DFT results

HSE06 run on LiAcSbH (space group P3m1) finished: E_form = -1.05 eV atom⁻¹
r²SCAN run on scheelite lanthanum niobate finished: E_form = -3.42 eV atom⁻¹
HSE06+D3 run on Li2ThP2 (space group P-3m1) finished: E_form = -1.23 eV atom⁻¹
r²SCAN run on NaNiCuP2 (space group I-4m2) finished: E_form = -0.45 eV atom⁻¹
r²SCAN run on Li2ZrS3 (space group P-1) finished: E_form = -1.71 eV atom⁻¹
HSE06+D3 run on CuSH (space group P-3m1) finished: E_form = -0.14 eV atom⁻¹
r2SCAN+rVV10 run on SrBiO2Cl (space group P4/mmm) finished: E_form = -2.20 eV atom⁻¹
r²SCAN run on cesium zinc borate fluoride (CsZn2(BO3)F2) (space group R32) finished: E_form = -2.38 eV atom⁻¹
r²SCAN run on BaGa2Te4 (space group Cccm) finished: E_form = -0.95 eV atom⁻¹
r²SCAN run on Li2MoRuAl4 (space group Cmmm) finished: E_form = -0.27 eV atom⁻¹
r²SCAN run on LiPdCuAu (space group P4/nmm) finished: E_form = -0.31 eV atom⁻¹
r²SCAN run on ScTa2C3 (space group P-3m1) finished: E_form = -0.81 eV atom⁻¹
HSE06+D3 run on CsSn2Br5 (space group I4/mcm) finished: E_form = -1.17 eV atom⁻¹
r²SCAN run on ThPdAs2 (space group P4/nmm) finished: E_form = -1.05 eV atom⁻¹
r²SCAN run on Pt3CdGa2 (space group P4/mmm) finished: E_form = -0.51 eV atom⁻¹
r²SCAN run on AlBS3 (space group Cc) finished: E_form = -0.79 eV atom⁻¹
r²SCAN run on LiSi8 (space group R3m) finished: E_form = 0.06 eV atom⁻¹
r2SCAN+U run on Li2MnBr4 (space group I-4) finished: E_form = -1.51 eV atom⁻¹
r2SCAN+rVV10 run on CuAlI2Cl4 (space group I-42m) finished: E_form = -0.98 eV atom⁻¹
r²SCAN run on Si8BAs (space group I-4) finished: E_form = 0.00 eV atom⁻¹
r2SCAN+rVV10 run on rhombohedral K2LiAlF6 finished: E_form = -3.53 eV atom⁻¹
r2SCAN+rVV10 run on Tl2GeI4 (space group P-62m) finished: E_form = -0.54 eV atom⁻¹
r²SCAN run on silver aluminum sulfide (AgAlS2) (space group P3m1) finished: E_form = -0.84 eV atom⁻¹
r²SCAN run on ThIr2Al (space group R-3m) finished: E_form = -1.01 eV atom⁻¹
r2SCAN+D4 run on NbCl2F2 (space group Immm) finished: E_form = -2.46 eV atom⁻¹
r2SCAN+rVV10 run on CsIn3 (space group P63/mmc) finished: E_form = -0.14 eV atom⁻¹
r²SCAN run on K2Zr(BO3)2 (space group R-3m) finished: E_form = -2.85 eV atom⁻¹
r²SCAN run on CaGa2H2 (space group P-3m1) finished: E_form = -0.44 eV atom⁻¹
r²SCAN run on LiPd2CuH (space group P4/mmm) finished: E_form = -0.29 eV atom⁻¹
r²SCAN run on hafnium diphosphide (HfP2) (space group Pnma) finished: E_form = -1.01 eV atom⁻¹
r²SCAN run on Li2CuSn2 (space group P-3m1) finished: E_form = -0.31 eV atom⁻¹
r2SCAN+rVV10 run on PrRh3Si2 (space group Imma) finished: E_form = -1.10 eV atom⁻¹